Simulation summary

* clean m-ZrO$_2$($\bar{1}$11), Zr atom (bonded to 3 N, H and 5 C, and to O of the surface) of intact adsorbed ZrCp(NMe2)3, coverage 0.75 per nm²: r²SCAN ΔSCF on r²SCAN+rVV10 geometries (remark: its lab check passed, but had no case like this; its calibration, in a metal, may not carry over; less sure for a transition metal in a compound) Zr 3d5/2 binding energy (referenced to the vacuum level of the adsorbate-free surface, calibrated to one measured line) 186.84 eV